Computed values

Within r²SCAN, the BaCd2Ge2Li2(10-11) surface in R-3m (7.8 Å film) is found to have an E_surf of 0.73 J/m2.

Within MACE-MPA-0 (machine-learned potential), a neutral Al vacancy (10-fold site) in CaNi4Al8 in C2/m (26-atom cell, from the pure elements) is found to have a formation enthalpy of 1.72 eV.

the Ag8Sn(001) surface in I4/mmm (4.1 Å film) was studied in HISS (remark: doubtful), where its workfunction equals 4.17 eV.

Within TPSS, substitutional sodium in Mo in Im-3m (1 in 32) (remark: doubtful) is found to have a density of states within about 0.4 eV of the Fermi energy of 0.594 states/eV per atom.

A neutral scandium vacancy (site 1 of 4) in Al2GaN7Sc4 in Cm (28-atom cell) was studied in HSEsol, where its calculated largest spacing between adjacent energy levels near the Fermi level equals 1.433 eV and its calculated energy gap between occupied and unoccupied states equals 0.000 eV.

the Al2AsGa4Sb5(100) surface in C2 (12.8 Å film) was studied in GGA-PBEsol, where its electron affinity (EA) equals 4.23 eV.

Within rMS-RPBEl, hexagonal O3Tb2 is found to have a density of states within about 0.2 eV of the Fermi energy of 1.923 states/eV per atom, a spin polarization ratio near the Fermi energy of -100 % and a max. atomic spin moment ms of 5.817 Bohr magnetons.

Within r²SCAN, neutral copper on the aluminum site in Al2Cu9Sc in C2/m (36-atom cell) is found to have an average nearest-neighbor outward relaxation at the defect site of -0.017 Å and a maximum host-atom displacement of 0.099 Å.

Pd4Te in P-42_1c was studied in HSE, where its formation enthalpy equals -0.40 eV per atom.

Within HSE, MgIrAgIn in F-43m is found to have a density of states within about 0.4 eV of the Fermi energy of 0.333 states/eV per atom.

Within GGA-PBEsol, N substituting for O (site 1 of 3) in Ba2Lu2O5 in Ima2 (1 in 20) (remark: doubtful: it relaxed to a cell whose proportions differ from the given one's by over 8%) is found to have a calculated largest spacing between adjacent energy levels near the Fermi level of 2.347 eV and a calculated energy gap between occupied and unoccupied states of 0.000 eV.

the PdSbSr(11-20) surface in P-6m2 (6.8 Å film) was studied in r²SCAN+D3(BJ)-ATM+SOC (remark: doubtful: it includes the strain energy of another functional's geometry), where its E_surf equals 1.09 J/m2.

Antimony substituting for bismuth (site 2 of 2) in BiO6Sr3 in R-3 (1 in 4) was studied in GGA-PBEsol, where its substitutional energy equals -2.29 eV.

Within GGA-PBEsol, ZrIn7S8 in Cm (far pair) is found to have a lattice parameter along the a axis of 7.992 Å, a b-axis lattice constant of 15.61 Å, a lattice constant c of 11.53 Å and a shortest Zr–Zr distance of 5.609 Å.

AgAuS4SnSr in C2 was studied in HSE, where its cell volume per atom equals 25.5 Å³ per atom.

Within r²SCAN, CoS4V2 in C2/m is found to have a formation enthalpy of -0.96 eV per atom.